Computed values

Within r2SCAN+rVV10, the etch step (*O)(*Si)(*SiCl)SiCl + HCl(g) → (*O)(*SiCl)SiCl2 + *SiH (HCl breaking the Si-Si back bond; O inserted in one of its back bonds) on silicon (100) surface in the 2×1 reconstruction with one chlorine atom at each end of every dimer (simulation box with 1.18 nm² in-plane area) is found to have a Si-Cl distance at the transition state (a bond that the reaction forms) of 2.38 Å, a Si-H distance at the transition state (a bond that the reaction forms) of 2.01 Å, a chlorine–hydrogen separation in the transition state for the bond that breaks of 1.40 Å, a scissile Si–Si bond length in the transition-state geometry of 2.77 Å and a lower bound on the magnitude of the TS imaginary frequency of 601 cm^-1. The etch step (*O)2Si(CH3)2 + HCl(g) → (*O)SiCl(CH3)2 + *OH (HCl breaking the Si-O back bond) on amorphous SiO2 with 4.1 Si-CH3 per nm² (at the Si that starts bonded to O at 1.64, O at 1.65, C at 1.84 and C at 1.85 Å, whose 1.65 Å bond breaks, 1.45 nm² cell) was studied in r2SCAN+rVV10 (remark: one patch of a glass that a learned potential made; one site of one small amorphous model), where its Si-Cl distance at the transition state (a bond that the reaction forms) equals 2.42 Å, its O-H distance at the transition state (a bond that the reaction forms) equals 0.99 Å, its chlorine–hydrogen separation in the transition state for the bond that breaks equals 2.01 Å and its silicon–oxygen separation in the transition state for the bond that breaks equals 2.01 Å. The reaction Si-H* + PCl3 → Si-Cl* + PHCl2 on 2×1 reconstruction of the Si$_{0.5}$Ge$_{0.5}$ (100) surface terminated with one hydrogen per dimerized atom (1.22 nm² of surface per supercell) was studied in r2SCAN+rVV10 (remark: one random arrangement of the alloy; the saddle covers only part of the step), where its d$_{TS}$(Si–Cl) of the bond formed in the reaction equals 3.51 Å, its d$_{TS}$(P–H) of the bond formed in the reaction equals 1.72 Å, its Si–H separation at the saddle point for the bond that breaks equals 1.58 Å and its lower bound on ν$_{imag}$ of the transition state equals 69 cm^-1.